First-principles data

According to PBEsol on r2SCAN+rVV10 geometries, a Pca2_1 Hf₀.₅Zr₀.₅O₂ (010) slab in vacuum (6 cation layers) (polar c axis, layer-by-layer Hf/Zr ordering, 3 adsorbed H₂O per face per 27 Å² surface unit cell) (remark: not checked against measurements) has an E_rel w.r.t. monoclinic P21/c bulk and H₂O(g) at 0 K of -104.3 meV per cation.